Task: estimate the r2SCAN result for CdZnGe2O6 [C2/c].
Answer: bulk modulus B 119 GPa